First-principles data

Ag₃CuCl₈ [R-3m, rhombohedral] by DFT (PBEsol) => atomic volume 20 Å³/atom
W2Pt5Ge3Si5 [R3m] by DFT (PBEsol) => atomic volume 15 Å³/atom